Calculated properties

The (201) surface of La3CuSn2 (Pnma) was studied in r2SCAN+rVV10, where its workfunction equals 3.34 eV. Within r2SCAN+rVV10, the (107) surface of Ta3Nb2 (I4/mmm) is found to have a workfunction of 4.45 eV. Er2CoGa3(10-11) (P63/mmc) was studied in r²SCAN, where its workfunction equals 3.54 eV. InSnTe2(11-26) (R-3m) was studied in r2SCAN+rVV10, where its workfunction equals 4.38 eV. Within r²SCAN, MnAl3(213) (I4/mmm) is found to have a workfunction of 4.25 eV. AcSi2(105) (I41/amd) was studied in r²SCAN, where its workfunction equals 3.42 eV. TiV2B4(015) (Immm) was studied in r²SCAN, where its workfunction equals 4.65 eV. The (110) surface of Li2AgSn (F-43m) was studied in r²SCAN, where its workfunction equals 4.09 eV. YFe3Al2(201) (Cmmm) was studied in r²SCAN, where its workfunction equals 3.95 eV. Within GGA-PBEsol, hexagonal Nb5Si3(10-12) is found to have a workfunction of 4.32 eV. Within r²SCAN, YPdSn2(041) (Cmcm) is found to have a workfunction of 3.46 eV. IrCdIn(110) (Pmmm) was studied in r²SCAN, where its workfunction equals 3.88 eV. Within r2SCAN+rVV10, Hf5NiPb3(21-30) (P63/mcm) (no spin) is found to have a workfunction of 4.25 eV. Ti2Ge(103) (Pnma) was studied in r²SCAN, where its workfunction equals 3.86 eV. Nb5GaSb2(101) (I4/mcm) was studied in r²SCAN, where its workfunction equals 4.07 eV. Ruddlesden–Popper Sr4Ru3O10(100) (Cmce) was studied in r²SCAN, where its workfunction equals 2.00 eV. Measurements on Tc (P63/mmc) find a work function of 4.88 eV (polycrystal). hcp Tc(0001) was studied in r²SCAN, where its workfunction equals 4.67 eV. tetragonal Mo2B(112) (I4/mcm) was studied in r²SCAN, where its workfunction equals 3.87 eV. Within r²SCAN, CaIrCu(011) (Imma) is found to have a workfunction of 2.90 eV. Within GGA-PBEsol, Ir2Si(111) (Pnma) is found to have a workfunction of 5.12 eV. The (001) surface of NbGe (Pnma) was studied in r²SCAN, where its workfunction equals 4.12 eV. Within r2SCAN+rVV10, Pr2InTe(10-11) (R-3m) is found to have a workfunction of 2.98 eV. The (10-1) surface of Zr2CuSi2 (C2/m) was studied in r²SCAN, where its workfunction equals 3.81 eV. Ag5Al4(110) (Cmcm) was studied in r²SCAN, where its workfunction equals 4.33 eV.